Computed values

With HSE06 on HSE06+D3(BJ) geometries, we obtain for an Al atom (bonded to 4 O at 1.71 to 1.86 Å; 1.7 Å from the defect's centre; 1.9 Å into the amorphous Al2O3 from the interface) at an O dangling bond (backed by two Al) (charge -1; 1.6 Å into the amorphous Al2O3 from the interface) in a stack of amorphous Al2O3 on monolayer MoS2 (remark: one small model of the interface) an intrinsic-atomic-orbital (IAO) charge of Al (ground state) of 1.30 e.

With HSE06, we obtain for an Al atom (bonded to 3 N at 1.87 to 1.90 Å; 1.9 Å from the defect's centre; 6.2 Å into the Al0.25Ga0.75N from the interface at the N face (000-1) of GaN) at an N vacancy (charge 0; spin moment 1 μB; 6.1 Å into the Al0.25Ga0.75N from the interface at the Ga face (0001) of GaN) in a stack of commensurately strained Al0.25Ga0.75N on (0001) GaN (remark: one small model of the interface; the alloy is an ordered stand-in) an intrinsic-atomic-orbital (IAO) charge of Al (ground state) of 0.92 e.